Relaxed structures from a DFT study of P on B's site at the P core of the 30° Shockley partial in BP (F-43m)

They can include metastable forms and reference structures, such as a clean host or a free molecule. Learned potentials proposed many of the starting structures, and made any amorphous part.

The defect in the dipole's cell (B287P289, charge -2), relaxed in r2SCAN:
576
Lattice="17.1489 -15.7539 0.7958 16.2748 15.7539 -0.6512 0 0 12.8304" pbc="T T T"
P 10.011 7.535 -0.248
B 11.881 8.188 -0.156
B 23 8.213 -0.203
B 13.824 2.943 -0.057
P 13.777 4.908 -0.107
P 19.342 4.917 -0.086
B 15.629 5.563 -0.085
B 21.178 5.583 -0.128
P 15.611 7.527 -0.094
P 21.162 7.541 -0.137
B 17.463 8.181 -0.089
P 17.465 10.143 -0.063
P 11.893 10.163 -0.134
B 13.765 10.807 -0.072
B 19.312 10.797 -0.079
P 17.552 2.292 -0.02
B 19.384 2.955 -0.043
P 13.806 12.773 -0.005
P 19.321 12.757 -0.013
B 15.673 13.43 0.025
P 10.281 -0.357 0.088
B 12.103 0.313 0.051
B 10.364 -2.321 0.2
B 21.472 -2.281 0.209
B 8.571 -4.959 0.343
P 8.551 -3.011 0.304
P 23.421 -5.555 0.361
B 25.29 -4.869 0.449
P 25.292 -2.863 0.407
P 6.724 -5.596 0.461
B 4.864 -2.33 0.627
B 27.206 -2.254 0.732
B 3.068 0.341 0.849
P 32.934 -0.337 0.949
P 4.782 -0.389 0.995
B 31.127 0.334 0.982
P 3.35 2.3 0.986
P 27.36 -0.283 1.093
B 5.266 2.93 1.076
P 5.309 4.908 1.117
B 27.599 3.025 1.23
P 27.621 4.967 1.255
B 7.197 5.538 1.255
B 9.072 8.206 1.323
P 9.147 2.236 1.423
P 25.768 2.398 1.41
P 10.968 4.897 1.421
B 23.938 5.62 1.369
P 23.927 7.564 1.372
B 11.005 2.926 1.483
B 22.145 2.973 1.502
P 16.565 4.908 1.528
P 22.11 4.935 1.462
B 12.829 5.56 1.479
B 18.41 5.566 1.519
P 12.816 7.53 1.464
P 18.39 7.526 1.51
B 14.678 8.182 1.506
B 20.234 8.183 1.481
P 14.686 10.149 1.533
P 20.233 10.138 1.502
B 20.411 0.335 1.637
P 14.769 2.287 1.571
P 20.322 2.3 1.56
B 16.612 2.945 1.571
B 16.545 10.802 1.553
P 16.573 12.768 1.62
B 18.419 13.432 1.617
P 7.556 -0.468 1.714
P 13.028 -0.337 1.681
P 18.582 -0.329 1.665
P 24.076 -0.274 1.666
B 9.31 0.291 1.669
B 14.861 0.323 1.66
P 14.96 -13.435 1.761
B 16.817 -12.774 1.759
P 16.867 -10.81 1.811
B 18.73 -10.159 1.832
P 18.748 -8.191 1.849
B 15.039 -7.529 1.839
P 15.024 -5.569 1.822
B 16.87 -4.914 1.815
P 11.282 -2.964 1.813
P 16.828 -2.951 1.765
B 13.112 -2.301 1.763
B 18.671 -2.294 1.766
B 13.188 -10.138 1.852
P 13.193 -8.182 1.864
B 9.499 -7.543 1.947
B 20.612 -7.542 1.892
P 9.486 -5.592 1.94
P 20.605 -5.569 1.87
B 11.321 -4.925 1.861
B 22.465 -4.905 1.929
P 22.433 -2.931 1.861
B 7.619 -2.381 1.929
B 24.283 -2.233 1.921
P 24.356 -8.221 2.03
B 25.76 0.538 1.987
P 26.232 -5.555 2.097
B 5.8 -4.967 2.098
P 5.803 -3.024 2.142
B 28.114 -4.924 2.255
P 28.148 -2.95 2.325
B 30.046 -2.315 2.403
P 2.19 -0.335 2.426
B 0.389 0.331 2.459
B 5.949 0.302 2.454
P 30.228 -0.335 2.572
B 28.454 0.337 2.643
P 6.195 2.258 2.683
P 28.51 2.332 2.779
B 8.128 2.861 2.941
P 8.134 4.86 2.906
B 26.7 5.627 2.875
B 24.841 3.122 2.975
P 24.842 5.023 2.967
B 10.008 5.543 2.991
P 10.007 7.533 2.962
B 23.005 8.191 3.007
P 11.968 2.272 3.129
P 23.059 2.339 3.11
P 13.774 4.905 3.102
P 19.345 4.913 3.121
B 15.627 5.561 3.123
B 21.182 5.577 3.079
P 15.61 7.526 3.113
P 21.163 7.533 3.071
B 11.877 8.187 3.054
B 17.463 8.181 3.118
P 17.47 10.145 3.143
P 11.889 10.165 3.077
B 13.761 10.807 3.14
B 19.32 10.801 3.126
B 23.092 0.357 3.215
P 17.555 2.29 3.185
B 13.818 2.94 3.152
B 19.389 2.951 3.162
P 13.798 12.775 3.211
P 19.348 12.766 3.183
B 15.664 13.431 3.242
P 10.234 -0.355 3.306
P 15.81 -0.331 3.273
P 21.309 -0.316 3.275
B 12.075 0.309 3.269
B 17.644 0.326 3.259
P 17.712 -13.441 3.357
B 14.069 -12.762 3.391
B 19.591 -12.777 3.387
P 14.102 -10.801 3.437
P 19.648 -10.814 3.441
B 15.952 -10.149 3.424
P 15.964 -8.186 3.439
B 17.818 -7.534 3.447
P 17.806 -5.57 3.429
B 14.093 -4.915 3.422
P 14.049 -2.954 3.372
P 19.618 -2.951 3.395
B 10.343 -2.318 3.414
B 15.887 -2.296 3.354
B 21.462 -2.281 3.419
B 21.526 -10.173 3.504
P 10.426 -8.185 3.533
P 21.548 -8.198 3.514
B 12.268 -7.528 3.476
P 12.252 -5.573 3.459
B 19.659 -4.917 3.453
P 8.527 -2.998 3.541
B 23.42 -7.546 3.601
P 23.422 -5.556 3.567
B 8.563 -4.953 3.565
P 25.303 -2.875 3.609
P 6.724 -5.614 3.672
B 25.294 -4.874 3.655
B 4.922 -2.335 3.799
B 27.228 -2.266 3.922
B 25.793 0.534 3.874
P 5.018 -0.355 4.001
B 3.194 0.323 4.012
P 27.467 -0.297 4.193
P 32.906 -0.335 4.188
B 31.095 0.334 4.225
P 3.364 2.301 4.183
B 5.263 2.949 4.267
P 5.307 4.916 4.324
B 27.613 3.031 4.406
P 27.625 4.97 4.449
P 25.791 2.394 4.475
B 7.192 5.543 4.465
B 9.07 8.208 4.532
P 9.125 2.222 4.628
P 10.963 4.89 4.628
B 23.937 5.617 4.603
P 23.928 7.557 4.598
B 10.994 2.917 4.688
B 22.141 2.973 4.719
P 16.566 4.907 4.734
P 22.108 4.933 4.679
B 12.826 5.556 4.686
B 18.41 5.564 4.724
P 12.815 7.527 4.671
P 18.39 7.524 4.716
B 14.678 8.18 4.713
B 20.234 8.18 4.687
P 14.69 10.147 4.739
P 20.234 10.135 4.709
P 24.179 -0.268 4.762
P 14.772 2.286 4.774
P 20.319 2.3 4.775
B 16.614 2.944 4.776
B 16.55 10.801 4.758
P 16.588 12.767 4.82
B 18.445 13.427 4.815
P 13.039 -0.339 4.877
P 18.577 -0.329 4.884
B 9.281 0.278 4.904
B 14.869 0.322 4.859
B 20.396 0.334 4.864
P 14.953 -13.434 4.978
B 16.812 -12.771 4.974
P 16.864 -10.808 5.022
B 18.728 -10.154 5.043
B 15.04 -7.529 5.044
P 15.025 -5.57 5.027
B 16.871 -4.915 5.021
P 11.284 -2.969 5.015
P 16.829 -2.952 4.97
B 13.115 -2.304 4.967
B 18.67 -2.295 4.974
B 13.19 -10.136 5.055
P 13.195 -8.182 5.068
P 18.747 -8.188 5.059
B 20.612 -7.537 5.101
P 9.492 -5.61 5.145
P 20.607 -5.565 5.078
B 11.324 -4.93 5.067
B 22.47 -4.9 5.135
P 22.443 -2.922 5.065
B 24.305 -2.226 5.112
P 24.355 -8.219 5.239
B 9.503 -7.554 5.155
B 7.629 -2.409 5.203
P 26.229 -5.552 5.308
B 5.799 -4.974 5.305
P 5.807 -3.03 5.351
B 28.107 -4.918 5.467
P 28.137 -2.941 5.542
B 30.028 -2.308 5.619
P 7.652 -0.525 5.586
P 2.268 -0.339 5.599
B 0.453 0.33 5.638
B 5.93 0.303 5.596
P 30.136 -0.323 5.809
B 28.298 0.362 5.882
P 6.194 2.253 5.871
P 28.462 2.34 5.991
B 8.129 2.86 6.147
P 8.133 4.859 6.113
B 26.71 5.604 6.079
B 24.902 2.966 6.175
P 24.875 4.939 6.171
B 10.008 5.542 6.197
P 10.007 7.531 6.168
B 23 8.198 6.214
P 11.977 2.268 6.331
P 23.083 2.318 6.312
P 13.776 4.905 6.307
P 19.342 4.914 6.329
B 15.629 5.562 6.33
B 21.177 5.578 6.287
P 15.611 7.526 6.32
P 21.161 7.533 6.278
B 11.878 8.186 6.259
B 17.464 8.18 6.326
P 11.892 10.162 6.281
B 13.765 10.806 6.342
B 19.321 10.796 6.333
B 23.226 0.361 6.397
P 17.554 2.29 6.392
B 13.824 2.94 6.356
B 19.385 2.953 6.37
P 17.47 10.143 6.351
P 13.807 12.773 6.409
P 19.349 12.76 6.392
B 15.677 13.43 6.438
P 10.3 -0.36 6.509
P 15.817 -0.333 6.475
P 21.379 -0.318 6.464
B 12.122 0.306 6.473
B 17.639 0.325 6.464
P 17.728 -13.44 6.56
B 14.046 -12.766 6.602
B 19.602 -12.781 6.59
P 14.093 -10.802 6.646
P 19.653 -10.816 6.647
B 15.947 -10.15 6.633
P 15.962 -8.186 6.648
P 17.807 -5.569 6.637
B 14.096 -4.92 6.627
P 14.059 -2.958 6.573
P 19.622 -2.947 6.601
B 10.362 -2.334 6.624
B 15.893 -2.298 6.557
B 21.472 -2.282 6.624
B 21.528 -10.171 6.711
P 10.43 -8.206 6.737
P 21.548 -8.197 6.723
B 12.271 -7.538 6.681
B 17.817 -7.534 6.656
P 12.257 -5.582 6.662
B 19.662 -4.915 6.661
P 8.561 -3.075 6.749
B 23.419 -7.543 6.81
P 23.42 -5.553 6.777
B 8.584 -5.004 6.779
P 25.29 -2.862 6.823
P 6.727 -5.62 6.878
B 25.289 -4.867 6.865
B 4.92 -2.344 6.997
B 27.203 -2.254 7.148
P 4.991 -0.356 7.156
B 3.187 0.321 7.23
P 32.944 -0.336 7.361
B 31.132 0.336 7.397
P 3.368 2.299 7.393
P 27.356 -0.282 7.51
B 5.272 2.939 7.47
P 5.311 4.909 7.531
B 27.597 3.026 7.645
P 27.62 4.967 7.669
B 7.194 5.542 7.672
B 9.071 8.208 7.738
P 9.149 2.223 7.832
P 25.766 2.398 7.827
P 10.968 4.893 7.833
B 23.938 5.614 7.786
P 23.93 7.555 7.788
B 11.011 2.919 7.892
B 22.144 2.972 7.917
P 16.569 4.909 7.942
P 22.109 4.932 7.878
B 12.83 5.559 7.892
B 18.411 5.565 7.933
P 12.816 7.53 7.878
P 18.391 7.524 7.925
B 14.679 8.182 7.92
B 20.235 8.178 7.896
P 14.689 10.149 7.946
P 20.234 10.131 7.917
P 14.781 2.287 7.98
P 20.322 2.3 7.975
B 16.618 2.946 7.984
B 16.549 10.802 7.965
P 16.584 12.768 8.027
B 18.439 13.424 8.021
P 13.086 -0.34 8.073
P 18.583 -0.329 8.078
P 24.073 -0.274 8.082
B 9.395 0.281 8.112
B 14.898 0.322 8.062
B 20.411 0.334 8.052
P 14.961 -13.433 8.177
B 16.819 -12.773 8.175
P 16.867 -10.809 8.228
P 15.026 -5.569 8.236
B 16.871 -4.914 8.23
P 11.316 -2.982 8.214
P 16.83 -2.951 8.178
B 13.139 -2.307 8.168
B 18.672 -2.294 8.18
B 18.73 -10.159 8.25
B 13.187 -10.138 8.267
P 13.194 -8.183 8.278
P 18.748 -8.191 8.267
B 15.039 -7.529 8.254
B 20.612 -7.542 8.311
P 9.511 -5.646 8.349
P 20.604 -5.569 8.288
B 11.337 -4.943 8.273
B 22.464 -4.905 8.345
P 22.431 -2.93 8.277
B 24.281 -2.233 8.337
P 24.356 -8.219 8.446
B 9.513 -7.577 8.359
B 7.66 -2.487 8.38
B 25.757 0.538 8.405
P 26.232 -5.554 8.512
B 5.803 -4.985 8.508
P 5.814 -3.048 8.545
P 7.719 -0.574 8.584
B 28.114 -4.923 8.669
P 28.149 -2.95 8.739
B 5.964 0.28 8.747
B 30.048 -2.314 8.817
P 2.254 -0.343 8.813
B 0.434 0.328 8.85
P 30.23 -0.334 8.984
B 28.455 0.338 9.056
P 6.214 2.236 9.074
P 28.509 2.333 9.194
P 8.14 4.859 9.317
B 26.702 5.62 9.295
B 8.148 2.858 9.351
B 24.84 3.12 9.393
P 24.843 5.021 9.385
B 10.013 5.545 9.403
P 10.008 7.534 9.375
B 23.006 8.189 9.425
P 11.995 2.276 9.533
P 23.058 2.338 9.527
P 13.781 4.91 9.514
P 19.346 4.914 9.537
B 15.632 5.565 9.537
B 21.183 5.577 9.495
P 15.613 7.528 9.527
P 21.164 7.533 9.487
B 11.879 8.188 9.468
B 17.464 8.181 9.533
P 11.89 10.166 9.491
B 19.317 10.795 9.54
B 23.09 0.357 9.632
P 17.558 2.291 9.601
B 13.835 2.946 9.562
B 19.39 2.951 9.578
P 17.469 10.143 9.558
B 13.764 10.807 9.553
P 13.803 12.775 9.622
P 19.34 12.754 9.595
B 15.672 13.43 9.65
P 10.412 -0.359 9.695
P 15.821 -0.331 9.689
P 21.306 -0.316 9.693
B 12.191 0.316 9.655
B 17.65 0.326 9.676
P 17.724 -13.442 9.769
B 14.069 -12.76 9.806
B 19.605 -12.788 9.801
B 15.951 -10.148 9.839
P 17.805 -5.569 9.846
B 14.098 -4.917 9.838
P 14.06 -2.956 9.787
P 19.616 -2.95 9.812
B 10.401 -2.343 9.813
B 15.894 -2.296 9.769
B 21.46 -2.28 9.835
P 14.101 -10.8 9.853
P 19.654 -10.822 9.856
B 21.531 -10.185 9.92
P 15.964 -8.186 9.856
P 21.55 -8.204 9.933
B 12.272 -7.533 9.893
B 17.817 -7.534 9.864
P 12.26 -5.579 9.875
B 19.658 -4.916 9.869
P 8.611 -3.123 9.924
P 10.432 -8.197 9.954
B 23.42 -7.546 10.017
P 23.422 -5.556 9.984
B 8.6 -5.036 9.969
P 25.303 -2.875 10.024
P 6.731 -5.615 10.089
B 25.294 -4.874 10.07
B 4.909 -2.364 10.175
B 27.229 -2.266 10.337
P 4.985 -0.403 10.294
B 25.793 0.534 10.29
B 3.2 0.313 10.437
P 27.468 -0.296 10.607
P 32.925 -0.337 10.586
B 31.109 0.334 10.627
P 3.376 2.285 10.602
B 5.284 2.898 10.681
P 5.319 4.891 10.743
B 27.613 3.031 10.823
P 7.852 -0.586 10.871
P 25.791 2.393 10.892
P 27.626 4.97 10.869
B 7.2 5.537 10.879
B 9.072 8.207 10.947
P 9.172 2.229 11.032
P 10.976 4.899 11.039
B 23.937 5.618 11.021
P 23.929 7.559 11.018
B 11.022 2.932 11.095
B 22.14 2.974 11.136
P 16.569 4.911 11.149
P 22.108 4.934 11.095
B 12.834 5.563 11.099
B 18.413 5.569 11.14
P 12.819 7.531 11.085
P 18.393 7.531 11.132
B 14.681 8.182 11.127
B 20.239 8.19 11.103
P 20.239 10.151 11.125
P 24.178 -0.268 11.178
B 9.475 0.287 11.245
P 14.778 2.289 11.192
P 20.318 2.3 11.192
B 16.617 2.947 11.193
P 14.69 10.148 11.154
B 16.549 10.801 11.173
P 16.584 12.766 11.235
B 18.437 13.423 11.231
P 13.065 -0.338 11.3
P 18.573 -0.329 11.305
B 14.886 0.324 11.283
B 20.394 0.334 11.284
P 14.956 -13.435 11.39
B 16.816 -12.774 11.386
P 16.866 -10.81 11.436
P 15.025 -5.568 11.446
B 16.87 -4.914 11.439
P 11.303 -2.974 11.433
P 16.828 -2.951 11.39
B 13.129 -2.303 11.384
B 18.669 -2.294 11.393
B 18.729 -10.159 11.457
B 13.19 -10.135 11.472
P 13.195 -8.182 11.487
P 18.748 -8.191 11.474
B 15.04 -7.528 11.462
B 20.613 -7.54 11.517
P 20.607 -5.566 11.494
B 11.332 -4.935 11.485
P 22.442 -2.922 11.48
B 7.69 -2.422 11.492
B 24.305 -2.226 11.528
B 9.508 -7.564 11.579
P 9.504 -5.627 11.57
B 22.47 -4.9 11.551
P 24.357 -8.222 11.653
P 26.23 -5.553 11.722
B 5.807 -4.935 11.721
P 5.821 -2.965 11.756
B 28.109 -4.918 11.881
P 28.139 -2.941 11.955
B 30.032 -2.309 12.031
P 2.248 -0.346 12.018
B 0.44 0.326 12.048
P 30.144 -0.324 12.218
P 6.214 0.08 12.202
B 28.304 0.361 12.292
P 6.255 2.313 12.33
P 28.464 2.339 12.406
P 8.15 4.867 12.524
B 26.709 5.608 12.502
B 8.177 2.867 12.566
B 24.902 2.967 12.591
P 24.875 4.941 12.588
B 10.02 5.549 12.611
P 11.975 2.277 12.748
P 23.084 2.318 12.728
B 23.226 0.361 12.813
P 15.807 -0.331 12.904
P 21.38 -0.317 12.88
B 17.632 0.326 12.889
P 17.726 -13.444 12.973
B 14.048 -12.768 13.016
B 19.602 -12.787 13.003
B 15.948 -10.151 13.047
B 14.093 -4.917 13.048
P 14.052 -2.955 12.999
P 19.622 -2.947 13.018
B 15.887 -2.296 12.98
P 14.094 -10.804 13.062
P 19.654 -10.821 13.06
B 21.531 -10.183 13.124
P 15.962 -8.187 13.063
P 21.55 -8.203 13.136
B 12.269 -7.534 13.102
B 17.817 -7.534 13.071
P 12.253 -5.577 13.086
P 17.807 -5.569 13.053
B 19.661 -4.914 13.076
P 10.428 -8.199 13.164
B 23.42 -7.546 13.224
